Calculated properties

gas-phase dissociation CoCl2(OMe2)⁺ → CoCl2 + Me2O⁺ | ωB97M-V//ωB97X-D3(BJ) (remark: not checked against measurements) | E_diss at 0 K: 1.38 eV
SiMe3(NMe2) adsorbed on hydroxylated wurtzite ZnO(0001), with 5.6 bridging OH per nm², not dissociated, surface concentration 0.92E14 cm-2 | HSE06-D3//r2SCAN+rVV10 (remark: not checked against measurements; the slab has an unscreened polarization field; a bond of the surface opens) | adsorption energy (negative if bound): -1.02 eV
wurtzite-type GaN with zinc substituted on 16.7% and tantalum on 8.33% of the cation sites, zero external stress, random alloy modelled by one Ga₃₆Zn₈Ta₄N₄₈ SQS, no domain walls | GGA-PBEsol (remark: not checked against measurements) | elastic stiffness C11: 303 GPa | elastic stiffness C12: 127 GPa | elastic stiffness C13: 100 GPa | elastic stiffness C33: 324 GPa | elastic stiffness C44: 77 GPa
Si₀.₅Ge₀.₅(100) with every Si–Ge dimer saturated by OH (on Si) and H (on Ge), adjacent dimers in a row oppositely oriented, Cl atom (in Cl2HMoO2; bonded to Mo; accepting an H bond from O; one of 2 alike) of reacted MoO2Cl2 (split into Cl2MoO (on Ge and H) and O (on Ge and Si)), θ = 0.82 nm⁻² | r2SCAN ΔSCF on r2SCAN+rVV10 geometries (remark: its lab check passed, but had no case like this; one random arrangement of the alloy; other products may be lower) | BE(Cl 2p3/2) relative to E_vac of the surface prior to adsorption (single-line experimental calibration): 202.49 eV
hydroxylated monoclinic ZrO2(-111), with 4.5 bridging OH per nm², tricarbonyl(trimethylenemethane)ruthenium adsorbed on a full inhibitor layer of acetylacetone (enol) (bound by Hacac + OH* → C5H7O2* + H2O; 3.0 per nm²), 1.33 nm² cell, gas at 10 Pa | transition-state theory on optB88-vdW//r2SCAN+rVV10 (remark: not checked against measurements; with estimated vibrations) | log10 of the equilibrium fractional coverage by the intact molecule at 250 °C, ignoring reactions: -8.5
clean W(110) surface, reaction toluidine → C7H8N* + H* (by C-H scission; toluidine = p-toluidine), 1.13 nm² of surface per supercell | r2SCAN+rVV10 (remark: this method missed its lab check on barriers) | reaction barrier from the adsorbed state: 0.58 eV | transition-state energy referenced to the reactants at infinite separation: -3.21 eV
5-layer stack of MoS2 in AbA CaC AbA BaB AcA stacking, stacking order: bottom → top, anions: uppercase | HSE06 on r2SCAN+rVV10 geometries (remark: not checked against measurements) | valence band edge Ev at the zone centre relative to the vacuum above the top surface: -5.819 eV | proportion of the valence-band-edge state localised in layer 1 from the bottom: 4 % | proportion of the valence-band-edge state localised in layer 2 from the bottom: 20 % | proportion of the valence-band-edge state localised in layer 3 from the bottom: 36 % | proportion of the valence-band-edge state localised in layer 4 from the bottom: 31 % | proportion of the valence-band-edge state localised in layer 5 from the bottom: 9 %
CH2C(CH)CH2 adsorbed on Al/Rh-terminated RhAl(110) | rev-vdW-DF2 | q_Bader(ads): -1.00 e | work function change upon adsorption at one adsorbate per 1.01 nm²: -0.52 eV | wavenumber of the stiffest harmonic adsorbate mode: 3096 cm^-1
the reaction 2 Ni(dmap)2(g) + SiH3N(CH3)2(g) → Ni2Si(s) + 4 CH3N(CH3)CH2C(CH3)O(g) + CH3NCH2(g) + 4 H2(g), dmap: 1-dimethylamino-2-propoxide | CCSD(T) with measured sublimation enthalpies and rev-vdW-DF2's formation energy of the solid | ΔH_298K for the reaction: 2.37 eV
amorphous SiO₂ bearing 4.1 OH groups per square nanometer, N atom (bonded to 2 C and Al, and to Si of the surface) of intact adsorbed Al(NMe2)3, θ = 0.69 nm⁻² | r2SCAN+rVV10 (remark: one small patch, and a learned potential made the glass; the surface is metastable, as it has a lower form; at best metastable, as a reacted form is lower) | d(N–C): 1.48 Å | d(N–Al): 1.91 Å | N(adsorbate)-Si(surface) bond distance: 2.07 Å | height h above the top non-H atom of the adsorbate-free slab: 0.5 Å
trisilylamine adsorbed on amorphous Al2O3 with 7.2 F per nm², not dissociated, surface concentration 0.90E14 cm-2 | RPBE-D3//r2SCAN+rVV10 (remark: not checked against measurements; one small patch, and a learned potential made the glass; the surface is metastable, as it has a lower form) | adsorption energy (negative if bound): -1.11 eV
an adlayer of atomic Ti on N/Ti-terminated TiN(100), 1.07 nm² cell | RPBE//rev-vdW-DF2 (remark: not checked against measurements; lies above a mixture of thinner and denser layers in rev-vdW-DF2) | adlayer formation energy per adsorbate at 3.7/nm², with bulk Ti as the reference state: 1.04 eV | adlayer formation energy per adsorbate at 5.6/nm², with bulk Ti as the reference state: 0.85 eV | adlayer formation energy per adsorbate at 9.3/nm², with bulk Ti as the reference state: 0.47 eV